Computed values

[DFT (PBEsol)] SnGeSi4N8 (Pm), neutral antisite germanium on the silicon sublattice (GeSi) (site 1 of 4), relative to the pure elements, supercell of 28 atoms: defect formation energy = 2.19 eV